DFT results

According to PBE, the YNi2B2C(100) surface in I4/mmm, no. 139 (d_slab = 5.3 Å) has a mean distance to the nearest neighbour of 1.833 Å, a distance between the film's outermost nuclei of 3.739 Å and a shortest distance between two atoms of 1.451 Å.